Relaxed structures from a DFT study of these cases:
- an O vacancy with added H near the interface of SiO2 on Si(001)
- an O vacancy near the interface of SiO2 on Si(001)

They can include metastable forms and reference structures, such as a clean host or a free molecule. Learned potentials proposed many of the starting structures, and made any amorphous part.

A periodic cell (H6O85Si166, charge +1, net moment 1 μB), relaxed in r2SCAN:
257
Lattice="12.1738 0 0 0 12.1738 0 -0.3008 0.1299 29.8115" pbc="T T T"
O 5.994 6.057 0.105
Si 9.374 11.257 0.084
O 3.826 1.382 0.205
Si 2.477 8.951 0.402
Si 2.271 0.932 0.527
O 10.437 10.103 0.466
Si 4.505 5.546 0.648
Si 11.74 7.681 0.624
Si 7.133 10.56 0.618
Si 5.302 1.913 0.702
Si 11.929 3.906 0.733
Si 7.481 6.611 0.669
Si 9.58 3.288 0.886
O 9.883 0.321 0.978
Si 2.336 10.983 1.673
Si 3.538 7.337 1.823
Si 6.13 0.067 1.921
Si 7.224 8.584 1.927
Si 10.921 9.437 1.909
Si 1.134 2.43 1.952
Si 8.436 4.962 2.036
Si 12.12 5.869 1.976
Si 4.839 3.726 2.077
Si 9.677 1.391 2.203
Si 4.19 11.546 3.143
Si 5.348 7.997 3.239
Si 0.533 10.405 3.16
Si 2.939 3.126 3.322
Si 1.786 6.628 3.257
Si 9.062 9.081 3.324
Si 7.827 0.673 3.426
Si 11.599 1.763 3.441
Si 6.667 4.27 3.411
Si 10.273 5.541 3.388
Si 1.144 8.534 4.541
Si 3.568 1.202 4.564
Si 6.015 6.165 4.642
Si 4.768 9.787 4.629
Si 10.904 3.659 4.691
Si 2.386 4.903 4.726
Si 8.463 10.945 4.665
Si -0.028 12.093 4.721
Si 7.231 2.464 4.786
Si 9.675 7.33 4.758
Si 1.803 0.584 6.019
Si 5.358 1.811 6.019
Si 4.227 5.51 6.041
Si 11.546 7.946 6.022
Si 2.948 9.133 5.977
Si 6.616 10.347 6.007
Si 10.283 11.532 6.045
Si 9.094 3.048 6.076
Si 0.547 4.278 6.053
Si 7.826 6.715 6.06
Si 9.691 1.202 7.398
Si 1.173 2.424 7.377
Si 4.807 3.653 7.381
Si 8.46 4.876 7.411
Si -0.052 6.106 7.397
Si 3.584 7.328 7.385
Si 7.228 8.539 7.408
Si 10.904 9.732 7.418
Si 2.381 10.943 7.388
Si 6.007 12.169 7.379
Si 7.844 0.601 8.734
Si 11.519 1.819 8.745
Si 2.997 3.044 8.746
Si 6.638 4.234 8.756
Si 10.295 5.487 8.76
Si 1.772 6.686 8.76
Si 5.411 7.915 8.765
Si 9.07 9.115 8.771
Si 0.553 10.366 8.764
Si 4.199 11.545 8.757
Si 3.607 1.218 10.112
Si 7.255 2.412 10.121
Si 10.914 3.643 10.113
Si 2.392 4.849 10.124
Si 6.02 6.061 10.111
Si 9.664 7.278 10.139
Si 1.147 8.518 10.097
Si 4.817 9.738 10.127
Si 8.466 10.963 10.104
Si -0.052 12.195 10.13
Si 2.974 9.106 11.444
Si 1.778 0.638 11.482
Si 5.44 1.791 11.491
Si 9.085 3.029 11.478
Si 0.58 4.207 11.486
Si 4.216 5.446 11.496
Si 7.835 6.648 11.5
Si 11.503 7.904 11.468
Si 6.655 10.353 11.474
Si 10.282 11.586 11.475
Si -0.012 6.053 12.786
Si 3.603 7.299 12.819
Si 7.232 8.509 12.809
Si 10.861 9.742 12.801
Si 2.379 10.949 12.757
Si 9.701 1.235 12.875
Si 1.177 2.414 12.942
Si 4.819 3.603 12.863
Si 8.433 4.804 12.876
Si 6.084 12.162 12.876
Si 10.338 5.454 14.107
Si 0.548 10.356 14.084
Si 4.196 11.508 14.12
Si 1.799 6.645 14.175
Si 5.408 7.95 14.18
Si 9.026 9.149 14.167
Si 7.911 0.646 14.282
Si 11.507 1.777 14.314
Si 3.048 2.977 14.303
Si 6.595 4.184 14.284
Si 9.742 7.289 15.406
Si 1.198 8.536 15.4
Si 5.998 6.126 15.5
Si 3.619 1.049 15.593
Si 10.815 3.689 15.592
Si 2.502 4.894 15.621
Si 4.824 9.765 15.573
Si 8.47 10.955 15.616
Si -0.066 12.038 15.611
Si 7.135 2.354 15.773
Si 0.678 3.956 16.746
Si 7.957 6.571 16.681
Si 11.517 8.087 16.7
Si 2.882 9.308 16.819
Si 8.832 3.532 16.923
Si 6.449 10.915 16.864
Si 1.895 12.246 16.882
Si 5.489 1.072 17.041
Si 4.33 5.515 17.038
Si 10.446 11.009 16.95
O 8.287 5.055 17.226
O 1.028 2.456 17.423
O 10.962 9.48 17.39
O 2.365 10.746 17.398
H 4.816 4.27 17.705
O -0.052 6.973 17.78
O 7.86 7.659 17.896
O 3.075 8.333 18.132
H 10.241 11.75 18.221
O 6.807 10.145 18.285
O 9.217 3.08 18.459
O 0.805 4.496 18.504
Si 4.142 7.232 18.674
Si -0.163 5.87 18.934
Si 7.014 8.641 18.859
Si 1.444 2.803 18.963
O 10.486 5.388 18.955
O 5.541 7.989 18.994
Si 4.404 1.555 19.181
O 3.02 2.557 19.183
Si 9.563 4.203 19.584
O 3.989 0.096 19.783
O 3.642 6.691 20.144
O 0.552 2.248 20.169
O 5.46 2.26 20.196
O 7.84 8.758 20.241
O 8.286 4.839 20.297
O 0.472 6.359 20.285
O 10.505 3.511 20.664
H 1.998 11.032 20.714
O 5.985 5.783 20.863
O 10.517 0.923 21.047
O 7.88 1.425 20.99
Si 11.394 2.282 21.147
O 8.711 11.134 21.07
Si 3.32 11.524 21.091
H 2.37 8.045 21.157
Si 4.619 6.423 21.436
Si 6.47 2.068 21.46
Si 7.232 4.996 21.505
Si 8.111 9.701 21.534
Si 9.039 0.45 21.579
O 4.219 10.294 21.652
Si 0.54 6.982 21.776
O 1.716 8.082 21.862
O 6.773 3.542 22.055
O 11.302 7.672 22.101
O 4.937 7.828 22.15
O 3.214 0.471 22.253
O 6.7 9.86 22.29
O 3.929 5.333 22.402
O 9.185 9.077 22.549
O 5.777 1.121 22.586
Si 5.186 9.373 22.562
O 11.773 2.663 22.669
O 0.772 5.695 22.719
O 7.788 5.867 22.747
O 9.002 0.55 23.194
Si 4.277 1.206 23.224
O 3.882 2.767 23.193
O 9.99 4.621 23.208
Si 10.369 8.27 23.27
Si 3.849 4.3 23.648
Si 10.986 3.512 23.832
Si 8.946 5.671 23.867
O 9.706 7.069 24.136
O 4.953 9.507 24.167
Si 1.044 5.307 24.26
O 11.283 9.17 24.261
O 11.275 0.257 24.439
O 2.44 4.535 24.386
Si 9.81 0.927 24.541
O 4.224 0.494 24.681
O 10.047 2.519 24.681
O 5.039 4.565 24.714
O -0.102 4.27 24.754
O 1.673 12.032 24.957
O 1.05 6.669 25.102
O 4.807 7.107 25.096
O 8.357 5.109 25.25
Si 5.42 8.57 25.417
O 7.046 8.55 25.567
Si 0.196 12.204 25.601
Si 3.062 0.136 25.76
O 9.019 0.431 25.835
Si 4.944 5.698 25.875
Si 11.162 9.424 25.87
O 9.566 9.47 26.101
O 11.905 10.806 26.313
O 0.295 1.371 26.549
Si 1.087 7.414 26.536
O 2.244 8.547 26.498
Si 8.048 9.289 26.616
O 2.893 1.435 26.719
Si 7.736 5.104 26.739
O 11.844 8.195 26.695
O 3.28 11.037 26.726
O 3.67 5.358 26.788
O 6.287 5.823 26.75
O 4.804 9.02 26.848
O 7.424 10.77 26.828
O 7.413 3.593 27.189
Si 3.309 9.508 27.247
Si 8.267 12.11 27.162
Si 1.544 1.975 27.446
O 1.751 3.597 27.59
O 1.376 6.255 27.65
O 7.281 1.067 27.734
O 8.75 5.888 27.734
Si 2.477 5.05 27.829
O 8.152 8.468 28.002
O 9.328 11.739 28.327
Si 7.286 2.539 28.4
Si 8.744 7.159 28.777
O 3.026 9.393 28.837
O 1.27 1.254 28.873
H -0.141 4.265 29.135
H 6.031 10.468 29.196
O 5.902 2.61 29.252
O 8.575 2.822 29.327
O 3.17 5.145 29.29
O 10.272 7.435 29.31
O 0.682 8.457 29.808

A periodic cell (H6O85Si166, charge +1, net moment 1 μB), relaxed in r2SCAN:
257
Lattice="12.1738 0 0 0 12.1738 0 -0.3008 0.1299 29.8115" pbc="T T T"
O 0.985 8.334 0.011
O 5.979 6.1 0.083
Si 9.374 11.243 0.14
O 3.816 1.401 0.2
Si 2.478 8.958 0.433
Si 2.271 0.927 0.548
O 10.424 10.08 0.512
Si 4.495 5.562 0.628
Si 7.124 10.581 0.647
Si 5.305 1.924 0.674
Si 11.917 3.923 0.74
Si 7.468 6.657 0.653
Si 11.754 7.678 0.658
Si 9.564 3.294 0.881
O 9.893 0.313 1.02
Si 2.331 10.995 1.705
Si 3.528 7.342 1.839
Si 6.117 0.098 1.933
Si 7.209 8.606 1.948
Si 1.126 2.448 1.953
Si 8.423 4.992 2.017
Si 12.116 5.873 2.011
Si 10.922 9.43 1.956
Si 4.842 3.745 2.054
Si 9.668 1.412 2.22
Si 0.52 10.437 3.191
Si 4.179 11.583 3.167
Si 2.934 3.163 3.315
Si 1.774 6.658 3.285
Si 5.329 8.026 3.258
Si 7.809 0.713 3.443
Si 6.653 4.312 3.406
Si 10.245 5.575 3.397
Si 9.043 9.11 3.356
Si 11.584 1.807 3.459
Si 3.549 1.249 4.58
Si 1.129 8.571 4.57
Si 4.753 9.825 4.649
Si 10.874 3.702 4.71
Si 2.373 4.933 4.741
Si 5.994 6.197 4.659
Si 8.441 10.988 4.689
Si 12.123 12.139 4.744
Si 7.206 2.512 4.796
Si 9.649 7.36 4.784
Si 1.778 0.644 6.04
Si 5.332 1.87 6.041
Si 11.519 7.999 6.044
Si 2.93 9.187 6.001
Si 6.591 10.401 6.036
Si 9.059 3.103 6.1
Si 0.52 4.335 6.066
Si 4.202 5.557 6.065
Si 7.794 6.762 6.085
Si 10.255 11.591 6.072
Si 5.979 0.057 7.406
Si 9.656 1.264 7.429
Si 1.136 2.488 7.397
Si 4.771 3.708 7.413
Si 8.419 4.933 7.442
Si 12.096 6.165 7.417
Si 3.564 7.385 7.408
Si 7.196 8.591 7.436
Si 10.872 9.79 7.444
Si 2.354 11.003 7.409
Si 7.806 0.682 8.773
Si 11.481 1.899 8.774
Si 2.947 3.115 8.776
Si 6.588 4.313 8.795
Si 10.259 5.561 8.777
Si 1.745 6.762 8.779
Si 5.379 7.981 8.804
Si 9.031 9.186 8.8
Si 0.521 10.438 8.785
Si 4.165 11.615 8.784
Si 3.547 1.285 10.138
Si 10.881 3.737 10.142
Si 1.113 8.592 10.12
Si 8.419 11.037 10.137
Si -0.091 0.097 10.152
Si 7.208 2.504 10.161
Si 2.36 4.938 10.152
Si 5.971 6.137 10.173
Si 9.621 7.347 10.165
Si 4.777 9.81 10.162
Si 1.722 0.71 11.528
Si 5.364 1.899 11.507
Si 9.044 3.153 11.505
Si 0.548 4.326 11.513
Si 7.798 6.731 11.548
Si 11.462 7.979 11.483
Si 2.929 9.186 11.482
Si 6.601 10.447 11.516
Si 10.24 11.673 11.493
Si 4.153 5.543 11.568
Si -0.048 6.165 12.842
Si 7.175 8.596 12.848
Si 10.811 9.812 12.807
Si 2.301 11.004 12.814
Si 5.985 0.106 12.888
Si 9.654 1.346 12.861
Si 1.158 2.537 12.944
Si 4.769 3.695 12.922
Si 3.513 7.401 12.901
Si 8.426 4.919 12.959
Si 0.463 10.371 14.147
Si 7.822 0.812 14.232
Si 10.344 5.58 14.216
Si 5.348 8.037 14.221
Si 8.984 9.251 14.181
Si 4.107 11.617 14.165
Si 11.466 1.944 14.258
Si 6.565 4.276 14.332
Si 1.704 6.775 14.301
Si 2.986 3.107 14.372
Si 5.94 6.207 15.538
Si 9.712 7.445 15.505
Si 8.353 11.116 15.501
Si -0.14 12.194 15.474
Si 1.027 8.605 15.644
Si 4.725 9.851 15.596
Si 3.556 1.174 15.656
Si 10.905 3.787 15.661
Si 2.409 5.007 15.714
Si 7.162 2.474 15.835
Si 7.907 6.656 16.683
Si 1.742 0.193 16.839
Si 6.389 11.012 16.796
Si 10.26 11.459 16.804
Si 2.794 9.451 16.905
Si 5.507 1.126 17.019
Si 8.921 3.676 16.958
Si 0.562 4.462 17.033
Si 11.236 8.48 16.996
Si 4.258 5.65 17.07
O 8.324 5.178 17.268
O 10.709 9.974 17.365
O 2.275 10.92 17.415
H 4.718 4.429 17.799
O 7.789 7.748 17.893
H 10.024 0.167 17.979
O 1.203 0.942 18.185
O 6.779 10.261 18.221
O 1.004 3.549 18.338
O 3.021 8.52 18.258
O 9.44 3.29 18.474
O 11.384 7.918 18.57
Si 4.084 7.363 18.709
Si 6.947 8.766 18.807
O 5.488 8.123 19.025
Si 1.564 2.222 19.085
Si 4.575 1.394 19.209
O 3.179 2.266 19.265
O 10.293 5.737 19.513
Si 11.395 6.842 19.712
Si 9.682 4.226 19.766
O 4.282 12.062 19.806
O 0.722 6.397 20.126
O 5.606 2.146 20.212
O 3.671 6.736 20.173
O 7.796 8.897 20.17
O 0.804 2.033 20.507
O 8.299 4.515 20.5
O 10.807 3.504 20.629
H 2.173 10.914 20.624
O 5.999 5.67 20.826
O 7.999 1.515 21.086
Si 3.495 11.375 21.06
O 10.592 0.932 21.168
O 8.714 11.198 21.181
Si 11.565 2.235 21.257
Si 4.654 6.354 21.416
H 2.268 8.608 21.443
Si 6.526 2.006 21.53
Si 8.12 9.736 21.499
Si 7.173 4.866 21.578
O 11.367 7.533 21.553
Si 9.11 0.504 21.682
Si 0.816 6.895 21.672
O 4.283 10.083 21.658
O 1.863 8.019 22.088
O 3.338 0.292 22.243
O 6.638 3.475 22.206
O 5.085 7.681 22.223
O 9.302 8.964 22.278
O 3.92 5.252 22.352
O 6.791 9.769 22.4
O 5.869 0.981 22.609
Si 5.275 9.235 22.615
O 0.769 5.684 22.685
O 11.829 2.64 22.804
O 7.723 5.793 22.787
Si 10.46 8.123 22.938
O 3.951 2.641 23.123
Si 4.357 1.085 23.214
O 9.881 4.403 23.193
O 9.028 0.613 23.295
Si 3.862 4.176 23.569
Si 8.951 5.571 23.811
O 9.891 6.892 23.786
Si 10.998 3.478 23.913
O 11.423 8.948 23.943
O 2.403 4.326 24.249
Si 1.106 5.254 24.222
O 4.972 9.411 24.202
O 11.345 0.227 24.374
Si 9.902 0.918 24.614
O 4.293 0.434 24.698
O 5.016 4.489 24.662
O -0.156 4.403 24.764
O 10.168 2.49 24.869
O 1.757 11.959 24.907
O 1.34 6.616 25.019
O 4.784 7.026 25.144
O 8.459 5.208 25.289
Si 5.429 8.476 25.458
Si 0.264 12.087 25.516
O 7.058 8.441 25.558
Si 11.22 9.245 25.576
O 9.611 9.306 25.761
Si 3.117 12.25 25.757
O 9.179 0.366 25.914
Si 4.933 5.585 25.856
O -0.215 10.613 26.058
O 11.861 8.023 26.437
O 0.336 1.196 26.547
Si 1.162 7.331 26.462
Si 8.155 9.21 26.485
O 2.253 8.514 26.557
O 2.917 1.368 26.718
Si 7.767 5.057 26.749
O 3.656 5.201 26.748
O 6.283 5.697 26.726
O 7.56 10.696 26.734
O 3.322 10.982 26.73
O 4.829 8.951 26.888
O 7.494 3.515 27.132
Si 8.336 12.045 27.179
Si 3.34 9.466 27.287
Si 1.554 1.87 27.449
O 1.734 3.501 27.598
O 1.368 6.161 27.579
O 7.321 1 27.71
Si 2.466 4.959 27.812
O 8.727 5.825 27.805
O 8.35 8.448 27.888
Si 7.31 2.483 28.367
O 9.348 11.681 28.379
Si 8.781 7.152 28.776
O 1.271 1.176 28.884
O 3.048 9.392 28.874
H -0.148 4.312 29.148
O 5.907 2.567 29.193
H 6.06 10.491 29.198
O 8.568 2.792 29.328
O 3.164 5.143 29.263
O 10.303 7.4 29.337

A periodic cell (H6O85Si166, charge +1, net moment 1 μB), relaxed in r2SCAN:
257
Lattice="12.1738 0 0 0 12.1738 0 -0.3008 0.1299 29.8115" pbc="T T T"
O 0.967 8.327 0.011
O 5.97 6.081 0.098
Si 9.372 11.252 0.109
O 3.814 1.397 0.222
Si 2.463 8.953 0.394
Si 2.264 0.932 0.533
O 10.419 10.082 0.486
Si 4.478 5.561 0.617
Si 11.729 7.676 0.633
Si 7.122 10.579 0.621
Si 5.298 1.93 0.687
Si 11.906 3.92 0.726
Si 7.461 6.633 0.654
Si 9.556 3.289 0.887
O 9.893 0.302 1.02
Si 2.325 10.989 1.692
Si 3.52 7.347 1.83
Si 6.117 0.086 1.925
Si 1.112 2.447 1.95
Si 7.203 8.601 1.929
Si 10.906 9.434 1.933
Si 8.413 4.978 2.026
Si 12.103 5.872 2
Si 4.822 3.749 2.064
Si 9.663 1.399 2.216
Si 4.176 11.571 3.147
Si 5.326 8.021 3.24
Si 0.514 10.424 3.168
Si 2.921 3.151 3.31
Si 1.766 6.653 3.264
Si 9.035 9.1 3.335
Si 7.805 0.698 3.434
Si 6.642 4.299 3.405
Si 10.241 5.564 3.39
Si 11.579 1.796 3.451
Si 3.547 1.232 4.569
Si 5.989 6.191 4.649
Si 1.124 8.562 4.559
Si 4.75 9.815 4.637
Si 10.872 3.69 4.704
Si 2.361 4.925 4.73
Si 8.439 10.973 4.678
Si 12.12 12.123 4.729
Si 7.203 2.494 4.789
Si 9.646 7.353 4.77
Si 1.774 0.625 6.021
Si 5.329 1.853 6.026
Si 4.198 5.542 6.044
Si 11.515 7.987 6.029
Si 2.928 9.174 5.984
Si 6.589 10.384 6.019
Si 9.057 3.087 6.085
Si 0.516 4.322 6.055
Si 7.795 6.749 6.07
Si 10.253 11.576 6.056
Si 5.977 0.04 7.389
Si 9.655 1.248 7.415
Si 1.137 2.469 7.379
Si 4.771 3.692 7.393
Si 8.421 4.915 7.426
Si 12.092 6.151 7.404
Si 3.56 7.367 7.39
Si 7.197 8.577 7.422
Si 10.873 9.776 7.43
Si 2.353 10.987 7.394
Si 7.801 0.663 8.753
Si 11.483 1.878 8.753
Si 2.951 3.097 8.75
Si 6.594 4.286 8.772
Si 10.262 5.537 8.761
Si 1.745 6.741 8.76
Si 5.381 7.954 8.779
Si 9.033 9.17 8.783
Si 0.522 10.42 8.77
Si 4.161 11.601 8.762
Si -0.081 0.081 10.134
Si 3.557 1.275 10.115
Si 7.205 2.479 10.148
Si 10.883 3.708 10.123
Si 2.356 4.91 10.128
Si 5.977 6.106 10.143
Si 9.623 7.325 10.14
Si 1.115 8.569 10.099
Si 4.775 9.788 10.124
Si 8.425 11.025 10.116
Si 1.734 0.708 11.5
Si 5.363 1.88 11.502
Si 9.049 3.113 11.482
Si 0.552 4.286 11.495
Si 4.161 5.506 11.529
Si 7.806 6.697 11.518
Si 11.467 7.949 11.461
Si 2.936 9.163 11.453
Si 6.594 10.425 11.473
Si 10.246 11.664 11.472
Si -0.054 6.122 12.81
Si 3.533 7.362 12.847
Si 7.171 8.572 12.788
Si 10.82 9.794 12.763
Si 2.336 11.006 12.762
Si 5.995 0.071 12.861
Si 9.678 1.327 12.862
Si 1.161 2.507 12.947
Si 4.746 3.674 12.917
Si 8.422 4.872 12.922
Si 8.977 9.221 14.118
Si 0.49 10.391 14.066
Si 7.837 0.754 14.2
Si 10.339 5.511 14.185
Si 1.731 6.724 14.233
Si 5.362 8.003 14.178
Si 4.124 11.591 14.154
Si 11.477 1.932 14.289
Si 6.561 4.243 14.296
Si 2.973 3.086 14.394
Si 9.693 7.402 15.395
Si 5.961 6.184 15.5
Si 1.084 8.604 15.468
Si 8.386 11.063 15.479
Si -0.121 12.154 15.473
Si 4.766 9.811 15.559
Si 3.57 1.134 15.662
Si 10.927 3.776 15.705
Si 2.383 4.999 15.729
Si 7.14 2.411 15.763
Si 7.932 6.614 16.668
Si 1.768 0.114 16.842
Si 11.318 8.382 16.778
Si 2.824 9.367 16.831
Si 6.434 10.953 16.794
Si 10.307 11.331 16.803
Si 8.869 3.58 16.907
Si 5.532 1.07 17.015
Si 4.292 5.598 17.032
Si 0.571 4.493 17.167
O 8.258 5.088 17.153
O 10.777 9.83 17.299
O 2.311 10.825 17.346
H 4.755 4.349 17.708
O 7.844 7.672 17.902
H 10.07 12.169 18.006
O 11.646 7.555 18.131
O 1.259 0.778 18.234
O 1.092 3.365 18.246
O 3.052 8.411 18.154
O 6.873 10.196 18.194
O 9.191 3.095 18.438
Si 11.828 6.053 18.698
Si 4.149 7.313 18.666
Si 7.022 8.709 18.825
O 10.345 5.455 18.977
O 5.53 8.107 18.965
Si 1.603 2.097 19.091
Si 4.626 1.343 19.227
O 3.215 2.178 19.275
Si 9.66 4.132 19.608
O 4.359 12.009 19.805
O 0.473 6.158 20.085
O 3.725 6.724 20.141
O 5.645 2.136 20.203
O 7.828 8.833 20.209
O 0.809 1.967 20.494
O 10.78 3.394 20.472
O 8.406 4.627 20.464
H 2.171 10.977 20.583
O 6.073 5.716 20.791
H 2.413 7.878 21
O 10.602 0.86 21.148
O 8.025 1.494 21.081
O 8.703 11.157 21.144
Si 3.496 11.371 21.053
Si 11.545 2.187 21.198
Si 4.712 6.349 21.399
Si 6.571 2.032 21.526
Si 7.265 4.923 21.541
Si 8.142 9.695 21.544
Si 0.547 6.847 21.553
O 1.677 7.997 21.609
Si 9.116 0.449 21.661
O 4.262 10.09 21.675
O 11.323 7.544 21.97
O 6.722 3.52 22.143
O 3.373 0.332 22.204
O 5.073 7.685 22.217
O 4.006 5.229 22.32
O 6.764 9.78 22.373
O 9.26 9.015 22.463
O 5.888 1.058 22.638
O 0.828 5.63 22.586
Si 5.261 9.243 22.607
O 11.772 2.65 22.728
O 7.763 5.848 22.775
Si 4.361 1.12 23.207
O 3.921 2.668 23.16
O 9.947 4.549 23.185
Si 10.441 8.184 23.154
O 9.025 0.555 23.276
Si 3.887 4.213 23.576
Si 8.957 5.646 23.849
Si 10.998 3.517 23.853
Si 1.097 5.298 24.136
O 9.768 7.02 24.069
O 11.342 9.096 24.155
O 4.977 9.418 24.202
O 2.463 4.47 24.285
O 11.306 0.239 24.439
Si 9.861 0.944 24.594
O 4.269 0.443 24.684
O -0.095 4.355 24.715
O 5.055 4.5 24.67
O 10.116 2.529 24.774
O 1.716 11.993 24.938
O 1.184 6.669 24.974
O 4.801 7.039 25.142
O 8.404 5.119 25.265
Si 5.436 8.492 25.455
O 7.064 8.474 25.593
Si 0.234 12.14 25.575
Si 3.099 12.268 25.748
Si 11.199 9.346 25.76
O 9.088 0.448 25.901
Si 4.952 5.6 25.853
O 9.602 9.408 26.013
O -0.227 10.717 26.24
Si 1.13 7.359 26.431
O 2.268 8.511 26.494
O 0.321 1.286 26.557
O 11.869 8.107 26.585
Si 8.1 9.252 26.574
O 2.918 1.383 26.727
Si 7.757 5.06 26.735
O 6.286 5.726 26.749
O 3.311 10.996 26.721
O 3.689 5.217 26.766
O 7.485 10.737 26.794
O 4.825 8.965 26.886
O 7.471 3.532 27.167
Si 3.326 9.471 27.243
Si 8.294 12.084 27.174
Si 1.559 1.911 27.442
O 1.382 6.188 27.546
O 1.745 3.532 27.613
O 7.276 1.014 27.759
Si 2.472 4.992 27.789
O 8.734 5.85 27.769
O 8.219 8.468 27.985
Si 7.289 2.501 28.387
O 9.336 11.722 28.359
Si 8.747 7.147 28.77
O 3.015 9.383 28.838
O 1.272 1.205 28.88
H -0.157 4.297 29.134
O 5.894 2.605 29.228
H 6.033 10.491 29.19
O 8.556 2.789 29.347
O 3.141 5.167 29.266
O 10.271 7.406 29.33
